1. adsorbed Ir cluster of 2 atoms on fluorinated alpha-Al₂O₃ (0001) having 15.3 F/nm² in bridging positions, prior to any reaction with the substrate: rev-vdW-DF2 (remark: the same calculation in r2SCAN+rVV10 missed its lab check) energy difference between heaped or upright and flat-lying structures (former minus latter) -0.10 eV
2. Fe5/Ti(0001), prior to any reaction with the substrate: PBEsol (remark: the same calculation in r2SCAN+rVV10 missed its lab check; includes a change of the slab's own moment; a larger cell may hold a lower, longer shape; the program warned about an electronic state; the slab's magnetism may be an artefact; its magnetic state differs between methods) energy difference between heaped or upright and flat-lying structures (former minus latter) 1.76 eV
3. Mn5/Cu(100), prior to any reaction with the substrate: PBEsol (remark: the same calculation in r2SCAN+rVV10 missed its lab check) energy difference between heaped or upright and flat-lying structures (former minus latter) 0.66 eV
4. Sn_4 cluster on the bare CoSi₂(111) surface, Si-Co-Si trilayer termination, prior to any reaction with the substrate: RPBE (remark: the same calculation in r2SCAN+rVV10 missed its lab check) energy difference between heaped or upright and flat-lying structures (former minus latter) 0.64 eV
5. cluster of 3 Zn atoms on a single layer of 1T-HfS₂, prior to any reaction with the substrate: rev-vdW-DF2 (remark: the same calculation in r2SCAN+rVV10 missed its lab check; the flat form isn't level) energy difference between heaped or upright and flat-lying structures (former minus latter) 0.65 eV
6. a 5-atom Re cluster on monolayer h-BN, unreacted with the surface: rev-vdW-DF2 (remark: the same calculation in r2SCAN+rVV10 missed its lab check; the program warned about an electronic state; the flat form may be barely stable, or a saddle) energy difference between heaped or upright and flat-lying structures (former minus latter) -2.74 eV
7. a 3-atom Sb cluster on θ-TaN(0001), with a full layer of NH in the places of the next N, unreacted with the surface: r²SCAN+rVV10 (remark: this method missed its lab check; the program warned about an electronic state; the slab's magnetism may be an artefact; an idealized termination) energy difference between heaped or upright and flat-lying structures (former minus latter) 0.22 eV
8. a 5-atom Re cluster on bare MgO(100), unreacted with the surface: PBEsol (remark: the same calculation in r2SCAN+rVV10 missed its lab check; the flat form isn't level) energy difference between heaped or upright and flat-lying structures (former minus latter) -0.94 eV